Simulation summary

rutile tin dioxide, Al–Nb defect pair (Al$_{Sn}$–Nb$_{Sn}$), global-minimum configuration found for each charge state / r2SCAN meta-GGA (remark: not checked against measurements) / relaxation volume (charge 0) -10.0 Å³ / slope of the formation energy with tensile biaxial strain in the (001) plane (charge 0) 102 meV/% / slope of the formation energy with tensile strain under uniaxial stress along [100] (charge 0) 20 meV/%